DFT results

| crystal | space group | case | functional | remark | result |
|---|---|---|---|---|---|
| alpha-quartz silicon dioxide | - | osmium at the silicon position, charge +2, spin 1, about C2 symmetry, nucleus: Os with 4 O at 1.77 to 1.78 Å, part of the defect and with the most spin | PBEsol on HSE06 geometries | transition-metal guests' couplings missed their lab check; the ground state is unsure; the orbital term is left out, and may be large; the isotropic part lacks core polarization | ¹⁸⁹Os anisotropic hyperfine parameter b (A∥ = a + 2b) -9.45 MHz |
| 4H-SiC | P63mc | B on Si's site next to Ge on Si's site, 4H polytype, charge 0, spin 1/2, on the hexagonal site of Si and the hexagonal site of Si, about C1 symmetry, nucleus: Si with 4 C at 1.86 to 1.89 Å, 1.86 Å from the atom with the most spin, the lower in isotropic coupling's size of 2 such | PBEsol on HSE06 geometries | the isotropic part lacks core polarization | isotropic hyperfine interaction with the ²⁹Si nucleus 16.8 MHz; ²⁹Si dipolar hyperfine coupling T (A∥ = a_iso + 2T) 0.09 MHz |
| monoclinic hafnium dioxide | - | scandium at the hafnium position neighboring an oxygen vacancy defect, O site with 4 Hf ligands, mean bond length 2.20 Å, net spin moment 1 μB when the charge is 0 and 0 μB when it is -1, metastable geometry at charge 0 | r2SCAN | this method missed its lab check | (0/-) thermodynamic transition level above the valence band edge 3.25 eV; (0/-) thermodynamic transition level below the conduction band edge 1.33 eV |
| Si | Fd-3m | interstitial He at the perfect 60° dislocation, Burgers vector 1/2⟨110⟩, line along ⟨110⟩, glide plane (111), core structure: glide set, with a 5/7 ring and its core atoms paired along the line, one defect per 15.4 Å of line | HSE06 on r²SCAN geometries | not checked against measurements | most stable charge state at the dislocation core with the Fermi level at mid-gap 0.00 e; ground-state charge of the defect in bulk material away from the dislocation, EF at the middle of the band gap 0.00 e |
| a bilayer of GaSe-type Ga2SSe (Se-Ga-Ga-S from the bottom) on HfS2 in AbC CbbC stacking | - | sites lettered from the bottom, anions in capitals, strained to a common lattice | optB86b-vdW | not checked against measurements | electrostatic potential difference (vacuum above minus vacuum below) -114.2 mV |
| gaseous Mn(OH)(acac) | - | name: (acetylacetonato)(hydroxo)manganese | r²SCAN-D4//ωB97X-D3(BJ) | not checked against measurements | vertical IP 7.77 eV; IE_ad 6.99 eV; E(neutral) − E(anion) with both at the neutral equilibrium geometry 0.31 eV; electron affinity (adiabatic) 0.59 eV; anion VDE 0.83 eV |
| wurtzite Ga0.67Sc0.33N(0001) sandwiched between short-circuited Hf(0001) electrodes | - | film thickness 8 cation layers, ordered zigzag chains of the minor cation, hcp Hf constrained to the film's in-plane lattice, one domain | r²SCAN+rVV10 | not checked against measurements; an interface reacted; rough, as the potential in the film isn't linear | out-of-plane E-field in the film (negative if depolarizing) 2.5 MV/cm |
| rhombohedral IGZO (ZnInGaO4) | R3m, no. 160 | potassium at the indium position, ordered structure, charge state -2, phonon-carrier scattering neglected, defect concentration 1×10²⁰ cm⁻³, directionally averaged | HSE06 (partly with r²SCAN force constants) + T-matrix and Boltzmann transport | the same calculation in r2SCAN missed its lab check on dopants that give free carriers; the defect's scattering is probably a little low; the real, disordered material conducts heat much less well | lattice thermal conductivity κL at 200 K 34.7 W/mK; lattice thermal conductivity κL at 400 K 15.5 W/mK; lattice thermal conductivity κL at 600 K 10.0 W/mK |
| N on Si's site near the interface of SiO2 on the polar faces of 4H-SiC | - | 0.6 Å into the 4H-SiC from interface 2, the C face, (000-1), of 4H-SiC against SiO2, at a site bonded to 4 C | HISS | one site in one model; one charge is only metastable; includes a wider rearrangement of the stack; the same calculation in HSE06 missed its lab check | position of the -1/-2 charge transition level relative to the valence-band maximum of 4H-SiC 4.65 eV; position of the -1/-3 charge transition level relative to the valence-band maximum of 4H-SiC 4.58 eV; position of the -2/-3 charge transition level relative to the valence-band maximum of 4H-SiC 4.50 eV |
| AlCpI2 adsorbed on Al/Cu-terminated η2-CuAl(001) (axes b < c < a) | - | - | rev-vdW-DF2 | an adsorbate's ring lies on the surface, and has nearly left its metal | d(Al–I) in the adsorbate 2.69 Å |
| reaction RuCp2* → Ru(Cp)* + (Cp)* on Ru(0001) precovered with 7.5 CO per nm² | - | simulation cell of 1.59 nm² in the surface plane | RPBE//rev-vdW-DF2 | any barrier to entering the layer is left out; DFT didn't follow the whole path | ETS relative to the gas-phase reactant 2.40 eV |
| In-O bond breaking by HF(aq) in In2O3 modeled as an InF2(H2O)-OIn(OH)2(H2O) cluster | - | 3 extra explicit H2O, [etchant] = 1 M, incoming ligand coordinates to the metal first | ωB97M-V/C-PCM//B3LYP-D4 | this method missed its lab check; the change with temperature is unreliable; the metal has fewer neighbors than in many solids, so may react far more easily than its film; the metal may hold too few waters; ωB97M-V's barriers on metals are below measured ones; forms with a further bridge, which can be much lower, were left out | log10 of the per-bond transition state theory rate in s⁻¹ at 80 °C in 1 M etchant 4.2 |
| regular Si-Si bond with added H and F near the interface of SiO2 on Si(001) (model 3) | - | at a depth of 1.6 Å in the Si from interface 1 | HSE06 | one site in one model; the passivant doesn't stay bonded at the defect; the defect moves or rebonds away from this site | M_tot (spin) for charge state +2 0.00 μ_B |
| pristine (110) facet of GaP | - | reaction SbH3(g) → SbH2* + H* (dissociative adsorption; SbH2 goes to the Ga atom and H to the P atom) at two bonded surface atoms (bare Ga and bare P), periodic cell with a 1.25 nm² cross section | r²SCAN+rVV10 | charges from the smooth valence density | Bader charge on the reacting P atom in the transition state -0.73 e; Bader charge on the reacting Ga atom in the transition state 0.75 e; Bader charge on the reacting Sb atom in the transition state 0.57 e; Bader charge on the reacting H atom in the transition state -0.05 e |
| the aqueous cleavage of the Ga-Sb bond of GaCl2(H2O)-SbH2 (a cluster model of GaSb) by HCl | - | 3 further explicit waters, etchant at 1 mol/L, its parts already together, a path on which the metal first binds the new group | ωB97M-V/SMD//B3LYP-D4 | this method missed its lab check; the vibrations don't confirm a saddle; includes the metal's uptake of water; the metal may hold too few waters | relative electronic energy of TS3 (Ga-Sb scission, separated reactants set to zero) -17.9 kJ mol⁻¹ |
| fluorinated MgO(111), with 13.1 bridging F per nm², after adsorbing 1.1 HF per nm² | - | 0.92 nm² cell | r²SCAN+rVV10 | - | E_VBM − E_vac for the upper half of the slab -8.93 eV; local LUMO energy in the slab's upper half (vacuum level as zero) -2.69 eV |
| Al substitutional at the Sn site of freestanding single-layer SnO | - | - | HSE06 | not checked against measurements | neutral defect formation energy, μ_Al from fcc Al, μ_Sn from α-Sn -1.49 eV |
| interstitial O near the interface of SiO2 on GaN(1-100) | - | 0.6 Å into the amorphous SiO2 from interface 1, bonded to 2 Si at charge 0 | HSE06 | one site in one model; the defect moves or rebonds away from this site | M_tot (spin) for charge state 0 0.00 μ_B; nearest-neighbour distance of the O atom (O–Si), q = 0 1.596 Å; Q(O) from IAO analysis, charge state 0 -0.90 e |
| cubic diamond (carbon) | - | substitutional beryllium impurity neighboring a substitutional oxygen impurity, charge +1, spin 1/2, about Cs symmetry, nucleus: C with 4 C at 1.53 to 1.55 Å, 4.02 Å from the atom with the most spin, mean of 2 alike | PBEsol on HSE06 geometries | - | isotropic HFCC for ¹³C 5.18 MHz; dipolar ¹³C hyperfine coupling constant T (A∥ = a_iso + 2T) 3.38 MHz; spin-up minus spin-down electron count in the atom's Voronoi cell 0.023 electrons |
| diffusion of the substitutional Nb–V_Ni complex along the [1-10]-axis Σ3 (111) symmetric tilt grain boundary of NiAl (CsCl type) | - | - | r2SCAN | not checked against measurements; the defect's lowest form includes an antisite, and might come apart; a lower path may exist | energy barrier to migration along [1-10] 2.92 eV; energy barrier to migration along [11-2] 2.92 eV; lowest activation energy for migration along the boundary minus that in the bulk 0.17 eV; migration barrier in the easiest direction minus the bulk's, plus the segregation energy -1.29 eV |
| amorphous Ga-Zn oxide (Ga:Zn = 2:1) | - | 11 O atoms (those within 4 Å of the defect) at interstitial H (charge -1; as H on metal; nearest metals Ga at 1.6 Å, Zn at 1.8 Å, Ga at 2.9 Å, Ga at 3.2 Å and Zn at 3.2 Å) | r2SCAN | not checked against measurements; a learned potential made the glass; usually not the lowest form at this charge; without the cell's charged background, about 0.2 eV higher per unit of positive charge | site-averaged initial-state O 1s CLBE shift relative to the same sites without the defect -0.23 eV |
| HF2⁻-mediated Si–N bond breaking in the Si(NH2)2(OH)-NHSiH3 cluster model of silicon nitride in water | - | extra explicit waters: 6, etchant: 1 M, mechanism: associative | ωB97M-V/SMD//B3LYP-D4 | this method missed its lab check; probably overstates the barrier, as another protonated group would leave first; a lower path may exist; ωB97M-V's Si-N barriers are far below those from measured etch rates | ΔG‡ at 25 °C (maximum rise in G from the reactants or any prior minimum) 71.3 kJ mol⁻¹; log10 of the per-bond transition state theory rate in s⁻¹ at 25 °C in 1 M etchant 0.3; log_10 of the second-order transition-state theory rate constant per bond in M⁻¹ s⁻¹ (25 °C, dilute limit) 6.1 |
| bare Ta(110) | - | Cl atom (bonded to 4 Ta of the surface) of reacted TaCl5 (split into Cl3Ta (on Ta) and 2 × Cl (on Ta)), coverage 0.81 per nm² | RPBE ΔSCF on r²SCAN+rVV10 geometries | its lab check passed, but had no case like this; other products may be lower | EB(Cl 2p3/2) (EF = 0, calibrated to one experimental line) 199.87 eV |
| O vacancy near the a-Al2O3/ZnO(11-20) interface | - | layer: amorphous Al2O3, distance from interface 2: 3.5 Å, bonded atoms: 3 Al | HSE06 | one site in one model; a nearby site is lower; a lower state of another sort isn't counted; not converged with the cell's size; a lower structure may be missing; this method missed its lab check | effective correlation energy U for defect charge q = +1 0.34 eV |